First-principles data

Tl substituting for Au at the Σ7 (321)[-111] symmetric tilt grain boundary in fcc Au, one Tl atom per 0.32 nm² of boundary, pulled along its normal at 0 K with the lateral lattice held, 44-site bicrystal 5.1 Å across at its narrowest with boundaries 12 Å apart, strain counted from the clean bicrystal's length, tension positive by RPBE (remark: a rearranged structure's, as it has already given way in part) → σ_n at ε = 6% 1.1 GPa, σ_n at ε = 9% 2.8 GPa, σ_n at ε = 12% 4.1 GPa
Sb in place of Cu at a Σ5 symmetric tilt grain boundary in FCC Cu (boundary plane (310), tilt axis [001]), 40-site bicrystal, 3.6 Å wide at its narrowest, GBs every 12 Å, one Sb atom per 0.20 nm² of GB, strained along the GB normal at 0 K with lateral lattice constants fixed, ε = 0 at the pristine bicrystal length, positive = tensile by DFT-PBEsol → σ_n at ε = 0% -5.9 GPa, σ_n at ε = 3% -0.1 GPa, σ_n at ε = 6% 5.0 GPa, σ_n at ε = 9% 9.1 GPa, σ_n at ε = 12% 12.3 GPa, σ_n at ε = 15% 14.5 GPa
interstitial C at the Σ3 (111)[1-10] symmetric tilt grain boundary in bcc W, one C atom per 0.17 nm² of boundary, pulled along its normal at 0 K with the lateral lattice held, 30-site bicrystal 4.5 Å across at its narrowest with boundaries 14 Å apart, strain counted from the clean bicrystal's length, tension positive by DFT-r2SCAN → σ_n at ε = 0% -3.2 GPa, σ_n at ε = 3% 11.2 GPa, σ_n at ε = 6% 22.2 GPa, σ_n at ε = 9% 30.1 GPa, σ_n at ε = 12% 35.2 GPa
Σ9 (221)[1-10] symmetric tilt grain boundary in CsCl-type NiAl, loaded normal to the GB at 0 K, lateral dimensions fixed, 56-site bicrystal, minimum width 4.0 Å, GB spacing 14 Å, 450 eV cutoff, strain relative to the clean bicrystal length, tension positive by RPBE (remark: a lower structure of the boundary may exist) → σ_n at ε = 0% -0.2 GPa, σ_n at ε = 3% 5.5 GPa, σ_n at ε = 6% 10.1 GPa, σ_n at ε = 9% 13.6 GPa, σ_n at ε = 12% 16.0 GPa, σ_n at ε = 15% 17.3 GPa